Calculations on ordered Cd$_{0.8}$Mg$_{0.2}$S$_{0.8}$Se$_{0.2}$ (space group R3m) ((11$\bar{2}$0) plane strained biaxially by +1.6%) with PBEsol+D3 yield a calculated minimum direct band gap of 0.858 eV.